Simulation summary

binary-encounter-Bethe (BEB) theory on Hartree-Fock orbitals with an ωB97M-V threshold gives gaseous Li(O2CH) (name: (formato)lithium) (remark: not checked against measurements) an electron-impact total ionization cross section (TICS) at 12 eV of 0.118 Å², an electron-impact total ionization cross section (TICS) at 15 eV of 0.685 Å², an electron-impact total ionization cross section (TICS) at 20 eV of 1.80 Å², an electron-impact total ionization cross section (TICS) at 30 eV of 3.68 Å², an electron-impact total ionization cross section (TICS) at 50 eV of 5.44 Å² and an electron-impact total ionization cross section (TICS) at 70 eV of 6.02 Å².

LAK ΔSCF on r2SCAN geometries predicts that a Zn atom (neighbours O at 1.90, 1.91, 1.92 and 2.21 Å; nearest metal Zn at 2.91 Å) in InGaZnO$_4$ (amorphous, low density, 4.75 g/cm³) (quenched, defect-free, sample ID 2) (remark: not checked against measurements; a learned potential made the glass) has a Zn 2p core-level shift (CLS) from the mean Zn binding energy in the pristine film of -0.21 eV.

r2SCAN+rVV10 gives HI/H(1 ML, fcc)/Ru(0001) (0.99 intact molecules per nm²) an energy cost of deforming the surface to its adsorbed geometry of 0.00 eV, an adsorbate preparation energy of 0.00 eV, an interaction energy of the deformed adsorbate and surface of -0.26 eV, a non-local dispersion part of the adsorption energy of -0.18 eV, an adsorption ΔZPE of 0.02 eV and a maximum adsorbate vibrational wavenumber (harmonic approximation) of 2270 1/cm.

rev-vdW-DF2 gives CH$_3$CH$_2$CH$_2$CH$_2$/CoSi(100) with mixed Co/Si termination (remark: this method missed its lab check) a reaction energy of formation from gaseous CH$_4$ and gaseous H$_2$ of 1.69 eV.

HSE06 ΔSCF predicts that a Zn atom (bonded to 5 O at 1.98 to 2.30 Å; 2.7 Å from the defect's centre; 0.2 Å into the amorphous InGaZnO4 from the interface) at an O vacancy with added F (charge +1; 2.1 Å into the amorphous SiO2 from the interface) in a stack of amorphous SiO$_2$ film on amorphous InGaZnO$_4$ (remark: atoms' shifts narrowly missed their lab check; one small model of the interface; includes a wider rearrangement of the stack; atoms move off their sites) has a ΔBE (Zn 2p, same atom, with defect minus without) of 0.61 eV.

rev-vdW-DF2//r2SCAN+rVV10 predicts that the reaction N-H* + Ru(tmm)(CO)3 → N-Ru(CO)3(tmm·H)* (Ru(tmm)(CO)3 = tricarbonyl(trimethylenemethane)ruthenium) at a full inhibitor layer of butylamine (bound by BuNH2 → C4H11N*; 1.7 per nm²), less one molecule per cell, on amorphous Si3N4 with 4.3 NH2 and 4.3 NH per nm² (1.16 nm² cell) (remark: not checked against measurements; a lower path may exist; from a constrained structure, not a true saddle; its edge-sharing tetrahedra may be unusually reactive; one patch of a glass that a learned potential made; the slab has a lower form; the true top may be higher) has an E$_{TS}$ − E(separated reactants) of 0.30 eV, an activation barrier relative to the adsorbed state of 0.93 eV and a shift of the transition-state energy by the inhibitor, inhibited less uninhibited surface, each at its best site of -0.09 eV.

hybrid DFT (HSE06) predicts that interstitial Si in 4H-SiC (4H polytype, charge +3, spin 1/2, about C3v symmetry, nucleus: Si with 4 C at 1.83 to 2.06 Å and 1 Si at 2.36 Å, 2.36 Å from the atom with the most spin, mean of 3 alike) (remark: this charge is never the stable one) has an integrated spin magnetization in the atom's Voronoi volume of 0.038 electrons, a s-orbital spin population in the atom's PAW sphere of 0.005 electrons, a p-orbital spin population in the atom's PAW sphere of -0.003 electrons and an atomic d spin population ρ$_d$ (PAW sphere) of 0.017 electrons.

PBEsol on r2SCAN geometries gives Sn_Ag at the unstable stacking fault along the 1/6[11$\bar{2}$] slip path on (111) in cubic Ag (Fm$\bar{3}$m) (remark: not checked against measurements) a ΔE$_{seg}$ (site adjacent to the fault plane, nearest position, negative = segregation favored) of -0.065 eV.

ωB97M-V//ωB97X-D3(BJ) predicts that the CF$_3$CH$_2$ + OH⁺ product channel in the gas-phase dissociation of CF$_3$CH$_2$OH⁺ (parent molecule: 2,2,2-trifluoroethanol) (remark: not checked against measurements) has a dissociation energy at 0 K of 6.06 eV.

rev-vdW-DF2 predicts that the decomposition of surface-bound CH$_3$CHO to surface-bound CH$_3$CO and hydrogen adatom on Cu(111) (remark: this method missed its lab check) has an intrinsic activation energy of the surface step, from the adsorbed reactant of 0.80 eV and an E$_{TS}$ relative to the gas-phase reactant of 0.44 eV.

ωB97X-D3(BJ) gives gaseous SiMe2(nBu)⁺ (singlet, cation of: butyldimethylsilicon) a smallest silicon–carbon internuclear separation (central atom to ligand) of 1.833 angstrom, a longest centre–ligand distance r$_{max}$(Si–C) of 1.839 angstrom, a narrowest C–Si–C angle of 117 degrees and a largest angle subtended at Si by two C atoms of 120 degrees.

CCSD(T)//ωB97X-D3(BJ) predicts that the gas-phase dissociative electron attachment e⁻ + GeMe2(vinyl) → GeMe(vinyl)⁻ + CH3 (remark: not checked against measurements) has a thermodynamic threshold (T = 0 K) of 1.23 eV.

DFT (PBEsol) predicts that a F-for-O substitution neighboring the O vacancy in A-type La$_2$O$_3$ (lowest-energy structure on the migration pathway) (remark: the pair may not be bound; a rival form or path lies close; not checked against measurements) has a charge-state +3 relaxation volume, Fermi level pinned to the valence band edge of 7.6 Å³ and a relaxation volume at charge +3, Fermi level at the bottom of the conduction band of 8.6 Å³.

harmonic transition-state theory on RPBE//rev-vdW-DF2 predicts that SiF$_3$CH$_3$(ads) → CH$_3$(ads) + SiF$_3$(ads) on Mo$_3$Si(110) with Si termination (remark: DFT didn't follow the whole path) has a lg(k$_{rev}$/s⁻¹) at 300 °C, site-normalised, unit coverages of -2.7 and a common logarithm of the reaction probability per molecule striking the surface from the gas at 300 °C of -19.0.

HSE06 on r2SCAN geometries predicts that an O atom (neighbours Ga at 1.83 Å (which has 4 O), Zn at 1.95 Å (4 O), Zn at 2.03 Å (5 O), In at 2.19 Å (5 O); 3.55 Å from the defect) at interstitial H (charge -1; as H on metal; nearest metals Zn at 1.7 Å, In at 1.9 Å, In at 2.9 Å, Zn at 3.1 Å and In at 3.5 Å) in amorphous indium gallium zinc oxide with an atomic ratio of In:Ga:Zn = 5:1:3 (remark: such values missed their lab check; a learned potential made the glass; usually not the lowest form at this charge; includes a lasting rearrangement of the glass) has a C_Q(¹⁷O) of 2.41 MHz and a quadrupole asymmetry parameter η of 0.83.

transition-state theory on HSE06-D3(BJ)//r2SCAN+rVV10 gives the reaction O-H* + SiH2I2 → O-SiH2I* + HI (first ligand exchange) on amorphous SiO2 with 4.1 OH per nm² (1.45 nm² cell) (remark: r2SCAN+rVV10 missed its lab check on barriers; one patch of a glass that a learned potential made) a base-10 logarithm of the per-site rate (s⁻¹, per free site) of barrier crossing from the gas at 1 Torr and 200 °C of -1.8, a base-10 logarithm of the per-site rate (s⁻¹, per free site) of barrier crossing from the gas at 1 Torr and 300 °C of -1.5, a base-10 logarithm of the per-site rate (s⁻¹, per free site) of barrier crossing from the gas at 1 Torr and 400 °C of -1.3, a log10[k(100 °C)/s⁻¹], starting from the adsorbed state of -2.2, a log10[k(200 °C)/s⁻¹], starting from the adsorbed state of 0.7 and a log10[k(300 °C)/s⁻¹], starting from the adsorbed state of 2.5.

r2SCAN-D4//ωB97X-D3(BJ) gives the gas-phase dissociative electron attachment e⁻ + GeCl4(NH3) → GeCl4⁻ + NH3 (remark: not checked against measurements) a thermodynamic threshold (T = 0 K) of -1.90 eV.

PBE0-D3(BJ)//ωB97X-D3(BJ) gives the gas-phase dissociative ionization e⁻ + SnMe(OH) → SnMe⁺ + OH + 2 e⁻ (remark: not checked against measurements) a thermodynamic threshold (T = 0 K) of 10.59 eV.

r2SCAN+rVV10 gives an Zn(0001) substrate with a pseudomorphic Pd coating (3 ML) a work function of 5.39 eV, a d$_{min}$ between first-ML atoms and substrate Zn of 2.62 angstrom, a first-layer Bader charge per atom of -0.16 e, an absolute Hirshfeld spin moment per atom of the top layer of 0.00 Bohr magnetons and a d-band center of the top layer relative to the Fermi level of -2.17 eV.

r2SCAN+rVV10 gives an O atom (bonded to H and C, and to Rh of the surface) of intact adsorbed MeOH on adsorbate-free Rh (111) facet (coverage 1.01 × 10¹⁴ cm⁻²) an oxygen–hydrogen bond length of 0.97 angstrom, an oxygen–carbon bond length of 1.44 angstrom, an O(adsorbate)-Rh(surface) bond distance of 2.21 angstrom and a height relative to the topmost heavy atom of the surface before adsorption of 2.3 angstrom.

rev-vdW-DF2 on r2SCAN+rVV10 geometries predicts that the reaction Si-O + HF → Si-F + H-O of one molecule with one Si-O bond in amorphous Al2SiO5 (at one 1.7 Å bond picked as typical, with the attacked Si bonded to 4 O, and the leaving O to 2 Si and 1 Al at angles of 92° and 139° to the bond) (remark: the same calculation in r2SCAN+rVV10 missed its lab check on reaction energies; a learned potential made the glass; other bonds change too; the search is unsure in glasses with a metal; includes a lasting rearrangement of the glass) has a reaction energy relative to the gas-phase molecule and the pristine glass (negative = exothermic) of -0.03 eV.

transition-state theory with Eckart tunneling on PW6B95-D3(BJ)//ωB97X-D3(BJ) (ωB97X-V for some structures) gives the exchange reaction WF$_6$(g) + AlI$_3$(g) → WF$_5$I(g) + AlFI$_2$(g) (remark: not checked against measurements; part of the path wasn't followed, so the barrier may be higher) a log10 k at 100 °C (high-pressure limit, k in cm³ molecule⁻¹ s⁻¹) of -17.3, a log10 k at 200 °C (high-pressure limit, k in cm³ molecule⁻¹ s⁻¹) of -16.7, a log10 k at 300 °C (high-pressure limit, k in cm³ molecule⁻¹ s⁻¹) of -16.3 and a log10 k at 400 °C (high-pressure limit, k in cm³ molecule⁻¹ s⁻¹) of -16.0.

rev-vdW-DF2 predicts that Si-precovered Ir(111) (7.8 Si per nm²) with adsorbed SiH$_3$ (cell cross-section 1.03 nm^2) has a net QTAIM charge on the adsorbate of 0.26 e, a change in work function due to adsorption of -0.28 eV and a wavenumber of the stiffest harmonic adsorbate mode of 2175 1/cm.

DFT (r2SCAN) predicts that tetragonal WSi$_2$ (I4/mmm) (C11b, tension ∥ [110], all other σ$_{ij}$ = 0) has a volume change at 1% tensile strain of 0.8 %, a volume change at 2.5% tensile strain of 1.9 %, a volume change at 5% tensile strain of 3.8 %, a volume change at 7.5% tensile strain of 5.8 % and a volume change at 10% tensile strain of 7.8 %.

scalar-relativistic PBE0 predicts that a pair of neutral F and Ti atoms in vacuum (state: lowest found, energy reference: free atoms) (remark: not checked against measurements) has an interaction energy at a separation of 0.4 Å of 880.9 eV, an interaction energy at a separation of 0.45 Å of 645.4 eV, an interaction energy at a separation of 0.5 Å of 469.6 eV, an interaction energy at a separation of 0.6 Å of 247.7 eV, an interaction energy at a separation of 0.7 Å of 135.7 eV and an interaction energy at a separation of 0.8 Å of 77.63 eV.

a mean-field microkinetic model on optB88-vdW//rev-vdW-DF2 (worse than guessing on published processes) predicts that two-step (AB) thermal ALD of Mo on single-crystal Mo(111), A = MoCl$_4$, B = N$_2$H$_4$ (doses: 10 Pa for 2 s then 100 Pa for 10 s, with 5 s purges) (remark: this model missed its lab check; saturation is unsure, as dense layers rebuild the surface; no growth of Mo; that may be false, as this functional puts deposition too far uphill) has a net Mo loading per cycle at T = 300 °C of 0.085 atoms/nm².

harmonic transition-state theory on RPBE//rev-vdW-DF2 predicts that CH$_3$N(CH$_3$)CH$_2$CH$_2$NCH$_3$(ads) → CH$_3$N(CH$_3$)CH$_2$CH$_2$NCH$_2$(ads) + H(ads) on Si-terminated CoSi$_2$(111) has a log10 of the forward rate constant in s⁻¹ at 200 °C of 1.5, a log10 of the forward rate constant in s⁻¹ at 300 °C of 3.6, a log10 of the forward rate constant in s⁻¹ at 400 °C of 5.1 and a lg(k$_{rev}$/s⁻¹) at 300 °C, site-normalised, unit coverages of 6.7.

r2SCAN-D4/SMD//B3LYP-D4 with no outer waters predicts that the aqueous conversion of [Cu(C5H7NO4)(H2O)]⁻ (distorted T-shaped, singlet, ligand bound by 1 amine N and 1 carboxyl O) to [Cu(C5H7NO4)(H2O)3]⁻ (tetrahedral, singlet, ligand bound by 1 amine N) (balanced by liquid water; ligand, in any protonation state: L-glutamate) (remark: not checked against measurements) has a standard ΔG at 25 °C of 20.3 kJ/mol.

rev-vdW-DF2 predicts that cyclo[CH2CH2CH2CHCH] adsorbed on N-terminated ε-TaN(10-11) has a closest C(ads)–Ta(surf) contact of 2.22 angstrom, a closest H(ads)–Ta(surf) contact of 2.13 angstrom, a largest C-C bond length inside the adsorbate of 1.55 angstrom and a r(C–H) within the adsorbate of 1.15 angstrom.

rev-vdW-DF2 gives gaseous W(C5Me5)(CH2SiMe3)O2 (CH2SiMe3 has SMILES C[Si](C)(C)[CH2-]) (from the crystal with space group Pnma, 4 formula units per primitive cell) a molecular dipole moment of 5.37 D, a W-O bond length (avg.) of 1.748 angstrom and a W-C bond length (avg.) of 2.399 angstrom.

DFT (PBEsol) gives the (22-41)[1-100] symmetric tilt grain boundary in AlB2-type TiB2 (remark: not checked against measurements) a work of separation into two free surfaces of 6.02 J/m2.

r2SCAN+rVV10//rev-vdW-DF2 gives the reaction Al(CH3CH(CH2)CH3)Cl* → AlCl* + CH3CH(CH2)CH3* on Al/Rh-terminated RhAl(110) (remark: this method puts whole depositions too far uphill) a surface reaction energy ΔE, each adsorbate in its own cell of -0.04 eV.